Formula	Space group	System	Method	Remark	Result
HP3-SiS2	-	Fe-on-Si substitution (FeSi), 12.5% Fe	HSE06 hybrid DFT	-	calculated widest gap near the Fermi level 1.471 eV; calculated gap between filled and empty levels 0.825 eV; net spin moment of the cell 4 μB; largest spin moment on one atom 3.530 μB
sodium zinc phosphide (NaZnP)	No. 194	Ga-on-Zn substitution (GaZn), 1 in 8	DFT (PBEsol)	doubtful: the moment doesn't fit the electron count, so bands are partly filled on this k-mesh	calculated widest gap near the Fermi level 0.667 eV; calculated gap between filled and empty levels 0.000 eV